Simulation summary

wurtzite aluminum nitride, Al vacancy, charge 0, spin 3/2, about C3v symmetry, nucleus: Al with 4 N at 1.86 to 1.89 Å, 1.86 Å from the atom with the most spin, mean of 6 alike by r²SCAN on HSE06 geometries -> quadrupole coupling eQVzz/h of ²⁷Al -2.71 MHz, net spin on the atom (in its Voronoi cell) -0.002 electrons
alpha-aluminum oxide [R-3c], Fe-for-Al substitution, charge -2, spin 3/2, about C3 symmetry, nucleus: Al with 6 O at 1.89 to 1.93 Å, 2.77 Å from the atom with the most spin by PBEsol on HSE06 geometries -> quadrupole coupling eQVzz/h of ²⁷Al 1.32 MHz, net spin on the atom (in its Voronoi cell) 0.002 electrons